Simulation summary

The band of the bend of OH bonded to Si (mixed with the Si-O stretch of OH bonded to Si; motion of the slab's own bonds; the higher in wavenumber of 2 such; one mode per cell) at the reacting site before the step O-MoCl4* + H2O → O-MoCl3(OH)* + HCl (earlier: MoCl5 binds at O-H and loses Cl as HCl) on α-cristobalite SiO$_2$(101) surface with 4.9 single silanol groups per nm² (computational cell 1.6 nm² in area) was studied in rev-vdW-DF2 (remark: not checked against measurements), where its integrated IR absorption intensity per cell, polarised along the surface normal equals 4.4 km/mol.

The band of the bend of NH bonded to two B and Si (the higher in wavenumber of 2 such; one mode per cell) at the reacting site after the step N-H* + B2H6 → N-B2H5* + H2 on β-Si$_3$N$_4$(0001) with NH$_2$ and NH coverages of 6.0 and 6.0 nm⁻² (computational cell 1.5 nm² in area) was studied in rev-vdW-DF2 (remark: not checked against measurements; the product may have lower forms), where its integrated IR absorption intensity per cell, polarised along the surface normal equals 34 km/mol.

Within rev-vdW-DF2, the band of the skeletal bend at Mo bonded to three N and Si (mixed with the motion of the slab's own bonds; the lower in wavenumber of 2 such; one mode per cell) at the reacting site after the step Si-H* + Mo(NtBu)2(NMe2)2 → Si-Mo(NtBu)2(NMe2)* + HNMe2 on Si(100)-(2×1)-H phase with all dimers doubly occupied as H–Si–Si–H (computational cell 1.2 nm² in area) (remark: not checked against measurements; the product may have lower forms; less sure, as it couples to atoms that were held) is found to have an integrated IR absorption intensity per cell, polarised along the surface normal of 0.0 km/mol.